First-principles data

SiF3N(CH3)2* → N(CH3)2* + SiF3* on Co/Si-terminated CoSi(100); r2SCAN+rVV10//rev-vdW-DF2 (remark: not checked against measurements; the slab's lower magnetic state isn't used); reaction energy with each species adsorbed separately: -0.59 eV
SiBCN glass (H atomic fraction 8%, model stoichiometry Si28B24N54C8H10), reaction Si-C + HBr → Si-Br + H-C of one molecule with one Si-C bond, lowest found in a search over such bonds; r2SCAN on r2SCAN+rVV10 geometries (remark: barely checked against measurements; the glass is a bond-switching model; this glass's gap and easiest reactions may be those of defects; probably about 0.2 eV too low, to judge by coupled cluster on molecules; the molecule may have easier ways to react); transition-state energy relative to the gas-phase molecule and pristine glass: 1.40 eV